Calculated properties

TiMo3Te8 (Pm), Bi substituting for Te (site 3 of 8), 6.25% Bi | r2SCAN+D3(BJ) | density of states within about 0.4 eV of the Fermi level 0.467 states/eV per atom